First-principles data

When 2H-WS2 (P63/mmc) with P on 1% of the S sites (3.7×10²⁰ cm⁻³) (bulk layered crystal, periodic array of neutral dopants, at the undoped r2SCAN+rVV10 lattice, no spin-orbit coupling) is calculated with TASK on r²SCAN+rVV10 geometries (remark: the same calculation in HSE06 missed its lab check), the computed Eg(doped) − Eg(undoped), taken between host-like band edges is -0.046 eV.
When the second intermediate in the aqueous cleavage of the Si-N bond of Si(NH2)2F-NHSiH3 (a cluster model of silicon nitride) by acid hydrolysis with H3O⁺ (2 further explicit waters, etchant at 1 mol/L, associative path; at this point: adduct) is calculated with B3LYP-D4/C-PCM, the length of the Si–N bond to the leaving group is 1.719 Å, the interatomic distance between Si and O in the new bond is 1.642 Å and the angle of the new bond relative to the bond to the leaving group is 125 °.